Simulation summary

| Crystal | Symmetry | Functional | Remark | ΔEf [eV atom⁻¹] | measured |
|---|---|---|---|---|---|
| HfSeTe | No. 156 | rSCAN | doubtful: it includes the strain energy of another functional's geometry | -1.25 | - |
| Pt6SiGe2 | No. 174 | DFT (PBE) | - | -0.43 | - |
| chalcopyrite-type zinc germanium phosphide | - | revPBE | - | -0.23 | formation enthalpy -96.7 kJ/mol |
| Mg2Zn2Si4P3N5 | P1 | DFT (r2SCAN) | doubtful: it includes the strain energy of another functional's geometry | -0.79 | - |
| ordered Hf0.8Zr0.2C | No. 12 | DFT (PBEsol) | - | -0.99 | - |
| TiCrCN | No. 160 | MACE-MPA-0 (machine-learned potential) | not the ground state | -0.78 | - |
| Ga2AlAsSb2 | P3m1 | PET-OMAD-S (machine-learned potential) | - | -0.16 | - |
| MgZnSi2O6 | R3 | LAK | doubtful: it includes the strain energy of another functional's geometry | -2.68 | - |